First-principles data

At the PBE level, the (100) surface of La4N2S3 (Pnnm) (13.6 Å film) (remark: doubtful: the cells may differ in a second way, such as a distortion that only some of them made, so their differences needn't come from the stated change) shows a valence band maximum below the vacuum level of 2.95 eV. At the HSE03 level, a Hg substitutional on In (site 2 of 2) in Sc2In2AlGaN6 (Pmm2) (1/4 substitution) (remark: doubtful: the moment doesn't fit the electron count, so bands are partly filled on this k-mesh) shows a calculated largest eigenvalue gap in the neighborhood of the Fermi level of 1.398 eV, a calculated electronic gap between occupied and empty levels of 0.000 eV, a total spin magnetic moment of the cell of 0.747 μB and a largest on-site spin moment of 0.102 μB.